First-principles data

Q: What does r2SCAN+rVV10 give for PtPI [F-43m, no. 216]?
A: The conduction-band density of states effective mass is 0.599 m_e, the minimum directional electron effective mass is 0.30 m_e, the m*e along the heaviest axis is 0.297 m_e, the CB to CB+1 separation ΔE at the CBM k-point is 1.11 eV, the m*_DOS,h is 3.964 m_e and the smallest principal effective mass of holes is 0.942 m_e.